Within DFT (PBEsol), rhombohedral dibarium nitride (space group R3̄m) is found to have a near-Fermi-level density of states (DOS, window half-width ≈ 0.2 eV) of 0.665 states/eV per atom, a mean carrier speed at the Fermi energy of 2.779 10⁵ m/s, a Drude ħω_p (rms average over x, y and z) of 2.209 eV, an intraband plasma frequency ωp (E ∥ ab) of 2.601 eV, a c-axis unscreened plasma energy of 1.055 eV and a direction-averaged ρλ of 29.97 10⁻¹⁶ Ω m².

Within DFT-LDA, hexagonal lithium zinc antimonide (space group P6₃mc) (+2.4% strain applied along the [010] axis) is found to have an a-axis length of 4.396 angstrom, a cell length c of 6.984 angstrom, a D_calc of 5.611 g/cm^3, a mean NN distance of 2.675 angstrom, a shortest Sb–neighbor distance in the first coordination shell of 2.638 angstrom and a maximum first-shell Sb–neighbour separation r_max of 3.276 angstrom. As measured, unstrained LiZnSb (GaGeLi type, P63mc) has a = 4.431, c = 7.157 Å (diffractometer) and a density of 5.222 g/cm³.

Within PET-MAD-S 1.6 (machine-learned potential), tetragonal AgCsF₂ (space group P4/mmm) is found to have a GH of 7.32 GPa, an E_Hill of 20.66 GPa, a C11 of 47.06 GPa, a C12 of 45.21 GPa, a C13 of 22.56 GPa and a C33 of 74.01 GPa.

TiMo (space group Cmmm) was studied in DFT (PBE), where its near-Fermi-level density of states (DOS, window half-width ≈ 0.2 eV) equals 1.211 states/eV per atom and its mean carrier speed at the Fermi energy equals 4.400 10⁵ m/s.

Within rev-vdW-DF2, SnSe (space group P63mc) is found to have a D_calc of 4.799 g/cm^3, a mean NN distance of 2.873 angstrom, an a-axis length of 5.067 angstrom, a cell length c of 6.154 angstrom and a shortest Sn nearest-neighbor distance of 2.873 angstrom. Measurements on SnSe (Pnma) find a density of 6.18 g/cm³ (theoretical (fully dense) density).

trigonal Mg₅Te₆Zn (space group P31m) was studied in PET-OMAD-S (machine-learned potential) (remark: without LO-TO splitting), where its maximum zone-center phonon frequency (no LO-TO splitting) equals 256 cm^-1.

Within SevenNet-0 (machine-learned potential), cubic antimony (space group Im3̄m) is found to have a GH of 7.45 GPa, an E_Hill of 21.30 GPa, a C11 of 54.15 GPa, a C12 of 47.57 GPa, a C44 of 12.77 GPa and a Voigt-Reuss-Hill Poisson ratio ν_VRH of 0.429. In experiments on Sb (R-3m), the shear modulus is 19 GPa and the Young's modulus is 77.9 GPa (as-cast). In experiments on Sb (α-As type, R-3m), the Poisson's ratio is 0.25.

tetragonal CuKN₂Ti (space group P4̄m2) was studied in DFT (PBEsol), where its effective mass of electrons equals 0.45 mₑ.

tetragonal BiO₆Sr₂Ta (space group I4/m) was studied in MACE-MPA-0 (machine-learned potential), where its volume per atom equals 15.3 Å^3/atom.

Within DFT (PBEsol), monoclinic lithium hafnate (space group C2/m) is found to have an energy relative to the ordered C2/c structure of 28.32 meV per atom.

Within PET-OMat-S (machine-learned potential), an isolated sheet of S₂Se₂SnZr (uniaxial strain εxx = -2%, x ∥ shortest lattice vector) is found to have an elastic strain energy of 3.146 meV per atom and a uniaxial stress as force per unit width (positive for tension) of -1.245 N/m.

Within HSE06+D3(BJ), InGa3TeSe3 (space group P3m1) (at 6 GPa) is found to have a computed Eg (direct) of 0.685 eV.

Within DFT-LDA, SnSiO4 (space group P21/c) (at 5 GPa) is found to have a computed Eg of 2.08 eV.

Within DFT (PBE), hexagonal AlTaW (space group P6̄m2) is found to have a volume per atom of 17.0 Å^3/atom.

Within r2SCAN meta-GGA, monoclinic Ge₃Si₅Ti₈ (space group C2/m) (remark: doubtful: the average over energy may be far from the value at the Fermi level itself, and can even change the other way) is found to have a near-Fermi-level density of states (DOS, window half-width ≈ 0.4 eV) of 0.526 states/eV per atom.

Within rev-vdW-DF2, monoclinic MoTe₄W (space group Cm) is found to have an a-axis length of 14.28 angstrom, a b-axis lattice constant of 3.542 angstrom, a cell length c of 6.134 angstrom, a D_calc of 8.548 g/cm^3, a mean NN distance of 2.733 angstrom and a β (conventional cell) of 98.25 °.

Within HSE06 hybrid DFT, an isolated sheet of indium monoselenide is found to have an IP of 6.46 eV.

Within DFT (PBE), rhombohedral CdGe₂Li₂Sn (space group R3m) is found to have a near-Fermi-level density of states (DOS, window half-width ≈ 0.2 eV) of 0.184 states/eV per atom.

tetragonal zirconium silicon telluride (space group P4/nmm) ((100)-plane biaxial strain: +0.5%) was studied in PBE+D3(BJ) (remark: without LO-TO splitting), where its maximum zone-center phonon frequency (no LO-TO splitting) equals 339 cm^-1.

Within rigid-ion Morse (force field), tetragonal CaO₆SrTi₂ (space group I4̄2m) ((001)-plane biaxial strain: -2.4%) is found to have an elastic strain energy of 11.36 meV per atom and a mean in-plane normal stress in the tension-positive convention of -6.650 GPa.

Within DFT-LDA, rhombohedral Hg₂SeTe (space group R3̄m) is found to have a ΔEf of -0.10 eV per atom.

Within SevenNet-l3i5 (machine-learned potential), hexagonal tungsten disilicide (space group P6₂22) ((0001) plane strained biaxially by +2.4%, remaining dimensions unchanged) is found to have an elastic strain energy of 19.89 meV per atom and a mean in-plane normal stress in the tension-positive convention of 9.143 GPa.

Within HSE06@PBE, orthorhombic silica (space group C222₁) ((001) plane strained biaxially by +2%, remaining dimensions unchanged) is found to have a computed Eg of 7.43 eV. Experiment gives unstrained SiO2 (phase not stated) a band gap of 9.0 eV (indirect).

rhombohedral Al₂NP (space group R3m) ((0001)-plane biaxial strain: +2.4%) was studied in TPSS, where its computed Eg equals 0.00 eV.